Computed values

CaCd2P2 (space group P-3m1); r²SCAN; bulk over shear modulus 1.64; longitudinal sound speed 4.83 km/s; transverse sound speed 2.80 km/s; mean sound speed 3.11 km/s; Debye temperature 328 K; minimum lattice thermal conductivity 0.73 W/(m K)
Ta2Co2GaSb (space group I-42d); r²SCAN; bulk over shear modulus 1.82; longitudinal sound speed 5.34 km/s; transverse sound speed 3.01 km/s; mean sound speed 3.35 km/s; Debye temperature 393 K; minimum lattice thermal conductivity 0.98 W/(m K)
NbRuPdPt (space group Pmmm); r²SCAN (remark: metallic, and in good metals electrons carry most of the heat); bulk over shear modulus 2.00; longitudinal sound speed 5.67 km/s; transverse sound speed 3.10 km/s; mean sound speed 3.46 km/s; Debye temperature 417 K; minimum lattice thermal conductivity 1.1 W/(m K)
Mg3SbN (space group Pm-3m); r²SCAN; bulk over shear modulus 1.26; longitudinal sound speed 6.48 km/s; transverse sound speed 4.02 km/s; mean sound speed 4.44 km/s; Debye temperature 520 K; minimum lattice thermal conductivity 1.3 W/(m K)
Zr2Co5AlB2 (space group P4/mbm); r²SCAN (remark: metallic, and in good metals electrons carry most of the heat); bulk over shear modulus 1.70; longitudinal sound speed 6.92 km/s; transverse sound speed 3.97 km/s; mean sound speed 4.41 km/s; Debye temperature 582 K; minimum lattice thermal conductivity 1.6 W/(m K)
Hf6AlSn (space group P4/mmm); r²SCAN (remark: metallic, and in good metals electrons carry most of the heat); bulk over shear modulus 2.16; longitudinal sound speed 3.92 km/s; transverse sound speed 2.10 km/s; mean sound speed 2.34 km/s; Debye temperature 253 K; minimum lattice thermal conductivity 0.60 W/(m K)
Y2Pt3InSi4 (space group P-4m2); r²SCAN (remark: metallic, and in good metals electrons carry most of the heat); bulk over shear modulus 3.06; longitudinal sound speed 4.75 km/s; transverse sound speed 2.26 km/s; mean sound speed 2.55 km/s; Debye temperature 290 K; minimum lattice thermal conductivity 0.75 W/(m K)
TiCu4ZnGa2 (space group P4/mmm); r²SCAN (remark: metallic, and in good metals electrons carry most of the heat); bulk over shear modulus 2.57; longitudinal sound speed 5.11 km/s; transverse sound speed 2.59 km/s; mean sound speed 2.90 km/s; Debye temperature 366 K; minimum lattice thermal conductivity 1.0 W/(m K)
PtAuZn2 (space group Pmmm); r²SCAN (remark: metallic, and in good metals electrons carry most of the heat); bulk over shear modulus 3.65; longitudinal sound speed 3.92 km/s; transverse sound speed 1.76 km/s; mean sound speed 1.98 km/s; Debye temperature 240 K; minimum lattice thermal conductivity 0.68 W/(m K)
MgAgAu (space group Cmcm); r²SCAN (remark: metallic, and in good metals electrons carry most of the heat); bulk over shear modulus 3.09; longitudinal sound speed 3.65 km/s; transverse sound speed 1.74 km/s; mean sound speed 1.95 km/s; Debye temperature 225 K; minimum lattice thermal conductivity 0.59 W/(m K)
FeRu2O6 (space group P42/mnm); r²SCAN+U; bulk over shear modulus 2.33; longitudinal sound speed 7.65 km/s; transverse sound speed 3.99 km/s; mean sound speed 4.47 km/s; Debye temperature 607 K; minimum lattice thermal conductivity 1.8 W/(m K)
PdGeSbO6 (space group C2/c); r²SCAN; bulk over shear modulus 2.13; longitudinal sound speed 6.51 km/s; transverse sound speed 3.50 km/s; mean sound speed 3.91 km/s; Debye temperature 525 K; minimum lattice thermal conductivity 1.5 W/(m K)